{"compound": "Ni₆InSn", "space_group": "P4/mmm", "system": "neutral Vac_In center, supercell size: 32 atoms, reference: pure elements", "method": "r²SCAN", "remark": "doubtful: it includes the strain energy of another functional's geometry", "energy of formation [eV]": 2.59}
{"compound": "TaPd6Zn", "space_group": "P4/mmm", "method": "SOGGA", "cell volume per atom [Å3/atom]": 14.4}
{"compound": "B1 ZrC", "system": "Ca_Zr center, 1 of 16 replaced", "method": "HSE06", "remark": "doubtful: it includes the strain energy of another functional's geometry", "substitution energy [eV]": 5.27}
{"compound": "MgPd₂As(001) surface", "space_group": "Cmcm", "system": "14.4 Å thin film", "method": "LDA", "workfunction [eV]": 4.17}
{"compound": "ZrNbRu₂", "space_group": "P4/mmm", "system": "Hf_Zr center, 1 of 8 replaced", "method": "PBEsol", "substitution energy [eV]": -0.24}
{"compound": "Mg4Pd2Ag3", "space_group": "P-3m1", "system": "(10-10) surface, 11.7 Å film", "method": "r2SCAN+D3(BJ)-ATM", "surface energy γ [J m-2]": 1.40}
{"compound": "YMn₂Si₂", "space_group": "I4/mmm", "system": "Mo_Mn center, 1 of 10 replaced", "method": "optB86b-vdW+SOC", "D(E) averaged from about 0.4 eV below to about 0.4 eV above EF [states/eV per atom]": 0.611, "net spin magnetic moment per cell [Bohr magnetons]": 15.08, "maximum local spin moment [Bohr magnetons]": 1.783, "largest absolute orbital contribution to an atom's magnetic moment [Bohr magnetons]": 0.033}
{"compound": "Cd₃AsCl₂Br", "space_group": "Pm", "method": "HISS", "calculated maximum bandgap in the neighbourhood of the Fermi energy [eV]": 2.006, "calculated occupied-unoccupied gap [eV]": 2.006}
{"compound": "Ta₂W₉Mo(10-10) surface", "space_group": "P-3m1", "system": "7.8 Å thin film", "method": "PBEsol", "surface energy γ [J m-2]": 3.80}
{"compound": "Hg₃SeTe₂", "space_group": "I-4m2", "method": "PET-OMAD-S (machine-learned potential)", "cell volume per atom [Å3/atom]": 32.7}
{"compound": "CsY₂TlSe₄", "space_group": "P-6m2", "method": "PBEsol", "directionally averaged hole effective mass (harmonic mean) [m₀]": 0.560, "isotropic shear modulus μ (Hill approximation) [GPa]": 23.33, "VRH Young's modulus [GPa]": 58.93, "elastic constant C11 [GPa]": 69.08, "elastic constant C12 [GPa]": 25.53}
{"compound": "IrIn5", "space_group": "I4/mcm", "system": "(100) surface, 3.5 Å film", "method": "PET-OMat-S (machine-learned potential)", "surface energy γ [J m-2]": 0.57}
{"compound": "SrSnS₂(100) surface", "space_group": "Pmn2₁", "system": "4.1 Å thin film", "method": "HSE06", "electron affinity (EA) [eV]": 2.21}
{"compound": "Pd6Ga8Al", "space_group": "R-3", "method": "r²SCAN", "D(E) averaged from about 0.4 eV below to about 0.4 eV above EF [states/eV per atom]": 0.234}
{"compound": "YScInN₃", "space_group": "P2/m", "method": "HSE06", "calculated maximum bandgap in the neighbourhood of the Fermi energy [eV]": 2.160, "calculated occupied-unoccupied gap [eV]": 2.160}
{"compound": "Ti₃Ga", "space_group": "Pm-3n", "system": "neutral Hᵢ center, periodic cell with 32 atoms", "method": "PBEsol", "D(E) averaged from about 0.4 eV below to about 0.4 eV above EF [states/eV per atom]": 1.261}